| Crystal | Symmetry | System | Method | Remark | Result |
|---|---|---|---|---|---|
| Sr3Ge2O7 | I4/mmm | - | DFT (PBE) | - | formation enthalpy -2.30 eV/atom |
| KV2O4 | Pmmn, #59 | - | r2SCANh | - | formation enthalpy -2.63 eV/atom |
| CsRbSe | R-3m, #166 | - | r2SCAN+rVV10 | - | magnetization M 0.00 μ_B/atom |
| Y3Cu2Zn2P5 | R-3m, #166 | - | r2SCAN meta-GGA | - | magnetization M 0.00 μ_B/atom |
| Ti2WRu4Si | P4/mmm, #123 | - | r2SCAN meta-GGA | - | average volume per atom 13.9 Å³ per atom |
| TiTaCo | Fddd, #70 | - | DFT (PBE) | - | average volume per atom 15.2 Å³ per atom |
| Sr2Zn2ZrN4 | R-3m, #166 | - | r2SCAN meta-GGA | - | average volume per atom 13.8 Å³ per atom |
| Ca4BiBr5 | Cmmm | - | r2SCAN+rVV10 | the crystal is unstable | energy required to release solid Br 3.35 eV per Br atom |
| YAl3C3 | P6_3/mmc, #194 | - | HSE06 hybrid DFT | - | calculated Eg (direct) 1.71 eV |
| BaFe2S4 | I422, #97 | - | r2SCAN linear response, mean field | - | T_N^MFA (linear response) 1884 K |
| NaLiSb2O4 | P-1, #2 | - | Slack's formula on r2SCAN's elastic constants | - | lattice thermal conductivity at 300 K from the Slack model 1.9 W/m-K |
| Li2AgBi | F-43m, #216 | compare: mixture | LDA against the same mixture | - | E(compound) − E(competing-phase mixture) in DFT-LDA 13 meV/atom |
| CsZr2Cl9 | P-6m2 | - | DFT (PBE) | - | magnetization M 0.00 μ_B/atom |
| C14 ZrAl2 | P6_3/mmc, #194 | - | DFT (PBE) | - | average volume per atom 17.7 Å³ per atom |
| GdCoSi3 | I4mm | - | r2SCAN meta-GGA | - | maximum atomic magnetic moment μ_max 7.02 μB; net magnetization 0.00 T; abs(P(EF)) 0.0 %; E(lowest non-FM order) − E(FM) -6 meV per magnetic atom |
| Co6P | P4/mmm | - | r2SCAN meta-GGA | - | average volume per atom 11.1 Å³ per atom |